harmonic transition-state theory on optB88-vdW//rev-vdW-DF2 predicts that the reaction Ru(cymene)(chd)* → Ru(chd)* + cymene* on Ru(0001) precovered with 5.0 O per nm² (1.59 nm² cell, chd: 1,3-cyclohexadiene, cymene: p-cymene) (remark: the same calculation in rev-vdW-DF2 missed its lab check on clean surfaces' barriers; DFT didn't follow the whole path; may be too fast, as any rise to the separated fragments isn't counted) has a log₁₀ of the forward rate constant kf (s⁻¹) at 200 °C of 0.2, a log₁₀ of the forward rate constant kf (s⁻¹) at 300 °C of 2.2 and a log₁₀ of the forward rate constant kf (s⁻¹) at 400 °C of 3.6.

harmonic transition-state theory on rev-vdW-DF2 predicts that the reaction Ir(CH2CHCH2)(CO)3* → Ir(CH2CCH2)(CO)3* + H* on Ir(211) precovered with 7.7 O per nm² (1.82 nm² cell) (remark: this method missed its lab check on clean surfaces' barriers; an adsorbed state may be short-lived; it may split as it lands; the barrier may be too high, as the path starts above the reactants' lowest state; may be too fast, as any rise to the separated fragments isn't counted) has a log₁₀ of the forward rate constant kf (s⁻¹) at 200 °C of 5.5, a log₁₀ of the forward rate constant kf (s⁻¹) at 300 °C of 6.8 and a log₁₀ of the forward rate constant kf (s⁻¹) at 400 °C of 7.7.

harmonic transition-state theory on rev-vdW-DF2 predicts that the reaction Rh(C2H4)2(acac)* → Rh(C2H4)(acac)* + C2H4* on Rh(111) precovered with 23.5 B per nm² (1.57 nm² cell, acac: acetylacetonate) (remark: this method missed its lab check on clean surfaces' barriers; an adsorbed state may be short-lived; the layer has a lower arrangement that the search missed; the surface itself rearranges; the search may have missed a lower arrangement of the layer; may be too fast, as any rise to the separated fragments isn't counted) has a log₁₀ of the forward rate constant kf (s⁻¹) at 200 °C of 10.0, a log₁₀ of the forward rate constant kf (s⁻¹) at 300 °C of 10.6 and a log₁₀ of the forward rate constant kf (s⁻¹) at 400 °C of 11.0.

harmonic transition-state theory on r2SCAN+rVV10//rev-vdW-DF2 predicts that the reaction MoH2(EtCp)2* + O* → MoH2(cyclo[C(CHCH3)CHCHCHCH])(EtCp)* + OH* on Mo(110) precovered with 9.1 O per nm² (1.75 nm² cell) (remark: the same calculation in rev-vdW-DF2 missed its lab check on clean surfaces' barriers; an adsorbate's ring lies on the surface, and has nearly left its metal; a lower minimum lies just before the saddle; may be too fast, as any rise to the separated fragments isn't counted) has a log₁₀(k1/s⁻¹), forward step, per site with θ = 1 for each adsorbed reactant, T = 200 °C of -1.6, a log₁₀(k1/s⁻¹), forward step, per site with θ = 1 for each adsorbed reactant, T = 300 °C of 0.6 and a log₁₀(k1/s⁻¹), forward step, per site with θ = 1 for each adsorbed reactant, T = 400 °C of 2.2.